| formula | symmetry | system | theory | remark | result |
|---|---|---|---|---|---|
| Cr3Al4 | I4/mmm | - | DFT-HSE06 | - | density of states within about 0.2 eV of the Fermi level 0.253 states/eV per atom; spin polarisation near the Fermi level -23.13 %; largest spin moment on one atom 2.410 μB |
| cubic Ga2ScLa | Fm-3m, no. 225 | - | rev-vdW-DF2 | - | density of states within about 0.4 eV of the Fermi level 0.578 states/eV per atom |
| triclinic Ga6In2AsSe7 | P1, no. 1 | two solute atoms far from each other | SCAN+rVV10 | doubtful: it includes the strain energy of another functional's geometry | interaction energy of the pair (negative for attraction) -0.188 eV |
| triclinic Ti2Hf5C7 | P-1, no. 2 | tantalum replacing hafnium (site 3 of 3), substituted fraction x = 1/10 | PET-OMAD-S (machine-learned potential) | - | substitution energy 0.06 eV |
| orthorhombic GaBa2AsP | Pmmn, no. 59 | neutral arsenic interstitial, calculated in a cell of 30 atoms | DFT-PBEsol | - | density of states within about 0.4 eV of the Fermi level 0.334 states/eV per atom |
| trigonal NbTa2KRb2O9 | P3m1, no. 156 | - | DFT-HSE06 | doubtful | hole mass (harmonic mean over directions) 1.431 m_e |
| orthorhombic ordered Cs0.5Na0.5C | Pbcm, no. 57 | nitrogen replacing carbon (5-fold site), substituted fraction x = 1/16 | vdW-DF-cx | doubtful: the moment doesn't fit the electron count, so bands are partly filled on this k-mesh | net spin moment of the cell 0.778 μB; largest spin moment on one atom 0.070 μB |
| trigonal Rh3Mn2Sb | P-3m1, no. 164 | - | MACE-MPA-0 (machine-learned potential) | - | elastic constant C44 42.91 GPa; Poisson's ratio (Hill average) 0.379; longitudinal speed of sound in a polycrystal 5.134 km/s; transverse speed of sound in a polycrystal 2.268 km/s; elastic Debye temperature 307.4 K |
| tetragonal Sc4O5(001) surface | I4/m, no. 87 | film thickness 8.6 Å | DFT-PBEsol | - | density of states within about 0.2 eV of the Fermi level 0.277 states/eV per atom |
| monoclinic InAu6Sc2 | C2/m, no. 12 | - | DFT-PBEsol | - | volume 18.1 Å³/atom |
| monoclinic SnWS4 | Cm, no. 8 | - | DFT-HSE06 | doubtful: it includes the strain energy of another functional's geometry | formation energy -0.27 eV/atom |
| tetragonal Al4NiPt2Ru | I4/mmm, no. 139 | neutral ruthenium-on-aluminum antisite, 32-atom supercell, referenced to the pure elements | DFT-r2SCAN | - | formation energy 2.39 eV |